formula, symmetry, case, method, remark, result
AlYO3 (11-20), No. 167, film 5.3 angstroms in thickness, GGA-PBE, -, mean distance to the nearest neighbour 1.927 Å; distance between the film's outermost nuclei 4.485 Å; shortest distance between two atoms 1.814 Å
ordered GeS0.5Se0.5, No. 26, "freestanding sheet, 1 ML", rev-vdW-DF2, -, mean distance to the nearest neighbour 2.471 Å; height between the outermost atoms 2.651 Å; lattice constant a 3.842 Å; lattice constant b 8.476 Å
rhombohedral SbI3, R-3, "sheet, 2 layers", PBE+D3(BJ), -, mean distance to the nearest neighbour 3.026 Å; height between the outermost atoms 10.44 Å; mean spacing of the layers 6.867 Å
ordered LiCl0.5Br0.5 (11-20), No. 156, film 4.0 angstroms in thickness, GGA-PBEsol, doubtful, mean distance to the nearest neighbour 2.304 Å; shortest distance between two atoms 2.258 Å
SnGe4C, P3m1, "(11-20) surface, 7.8 Å film", GGA-PBE, -, mean distance to the nearest neighbour 2.275 Å; distance between the film's outermost nuclei 6.960 Å; shortest distance between two atoms 1.920 Å
Ru2NbTi (110), No. 123, film 8.7 angstroms in thickness, GGA-PBE, -, mean distance to the nearest neighbour 2.631 Å; distance between the film's outermost nuclei 6.819 Å; shortest distance between two atoms 2.558 Å
CuPt-ordered In0.5Ga0.5P (11-20), -, film 8.0 angstroms in thickness, GGA-PBEsol, -, mean distance to the nearest neighbour 2.383 Å; distance between the film's outermost nuclei 6.771 Å; shortest distance between two atoms 2.323 Å
AlBN2 (11-20), No. 156, film 4.3 angstroms in thickness, GGA-PBE, -, mean distance to the nearest neighbour 1.615 Å; distance between the film's outermost nuclei 3.279 Å; shortest distance between two atoms 1.424 Å
rock-salt SnSe (110), -, film 18.9 angstroms in thickness, r²SCAN, -, mean distance to the nearest neighbour 2.872 Å; distance between the film's outermost nuclei 16.99 Å; shortest distance between two atoms 2.804 Å
SnSeO4, -, freestanding sheet, GGA-PBEsol, -, mean distance to the nearest neighbour 1.748 Å; height between the outermost atoms 5.430 Å; lattice constant a 5.628 Å; lattice constant b 7.875 Å; mean distance from Se to its 4 nearest neighbours 1.674 Å
berndtite (SnS2), No. 164, "freestanding sheet, 1 ML", PBE+D3(BJ), -, mean distance to the nearest neighbour 2.584 Å; height between the outermost atoms 2.970 Å; lattice constant a 3.662 Å
InSn, -, "(010) film, about 10 Å thick ({110} on the underlying cubic axes), with Cd for the outermost In", GGA-PBEsol, -, mean distance to the nearest neighbour 3.054 Å; height between the outermost atoms 7.817 Å; distance from a replaced site to the nearest atom of the rest of the film 3.007 Å
CoRhAl4, R-3m, "(11-20) surface, 6.1 Å film", GGA-PBE, -, mean distance to the nearest neighbour 2.419 Å; distance between the film's outermost nuclei 4.208 Å; shortest distance between two atoms 2.384 Å
AuCd-type IrMo (110), -, film 7.1 angstroms in thickness, GGA-PBE, -, mean distance to the nearest neighbour 2.594 Å; distance between the film's outermost nuclei 5.572 Å; shortest distance between two atoms 2.570 Å
InRbBr4 (010), No. 14, film 3.6 angstroms in thickness, GGA-PBEsol, -, mean distance to the nearest neighbour 2.706 Å; distance between the film's outermost nuclei 2.209 Å; shortest distance between two atoms 2.570 Å
LaRh2As2, P4/nmm, "(100) surface, 6.5 Å film", GGA-PBE, -, mean distance to the nearest neighbour 2.589 Å; distance between the film's outermost nuclei 4.878 Å; shortest distance between two atoms 2.400 Å
FeCo, -, "slab cut parallel to the (11-20) plane, ≈9-Å-thick layer", GGA-PBE, "doubtful: a missing or small moment may come from starting with too little spin, or none", mean distance to the nearest neighbour 2.354 Å; height between the outermost atoms 7.199 Å
hexagonal close-packed Ir (0001), -, film 6.7 angstroms in thickness, GGA-PBE, -, mean distance to the nearest neighbour 2.704 Å; distance between the film's outermost nuclei 4.380 Å; shortest distance between two atoms 2.704 Å
MoHfSi (001), No. 62, film 16.3 angstroms in thickness, GGA-PBEsol, -, mean distance to the nearest neighbour 2.563 Å; distance between the film's outermost nuclei 14.62 Å; shortest distance between two atoms 2.470 Å
cubic InN (110), -, film 3.6 angstroms in thickness, GGA-PBE, -, mean distance to the nearest neighbour 2.073 Å; distance between the film's outermost nuclei 1.825 Å; shortest distance between two atoms 2.073 Å
Ti3CN2, C2/c, "(010) surface, 13.5 Å film", GGA-PBEsol, -, mean distance to the nearest neighbour 2.060 Å; distance between the film's outermost nuclei 12.04 Å; shortest distance between two atoms 1.980 Å
AlTi2Si3 (010), No. 38, film 3.6 angstroms in thickness, GGA-PBEsol, -, mean distance to the nearest neighbour 2.505 Å; distance between the film's outermost nuclei 4.065 Å; shortest distance between two atoms 2.398 Å
NiIn2, I4/mcm, "(101) surface, 10.5 Å film", GGA-PBE, -, mean distance to the nearest neighbour 2.644 Å; distance between the film's outermost nuclei 9.133 Å; shortest distance between two atoms 2.586 Å
ordered TaAs0.5P0.5 (010), No. 44, film 6.8 angstroms in thickness, GGA-PBE, -, mean distance to the nearest neighbour 2.525 Å; distance between the film's outermost nuclei 5.673 Å; shortest distance between two atoms 2.484 Å